Computed values

crystal	case	functional	remark	Arrhenius activation energy of molecular desorption at 400 °C [eV]	250 °C rate constant for desorption as the intact molecule, as log10(k/s⁻¹)	400 °C rate constant for desorption as the intact molecule, as log10(k/s⁻¹)	550 °C rate constant for desorption as the intact molecule, as log10(k/s⁻¹)
amorphous SiO$_{2}$ after drying, with exposed, strained Si and a free OH coverage of 1.4 per nm²	MoO2Cl2 adsorbed on a full inhibitor layer of aniline (bound by aniline → C6H6N* + H*; 1.4 per nm²), less one molecule per cell,, 1.45 nm² cell	transition-state theory on optB88-vdW//r2SCAN+rVV10	not checked against measurements; one patch of a glass that a learned potential made; the slab has a lower form; with estimated vibrations	0.76	9.9	11.6	12.6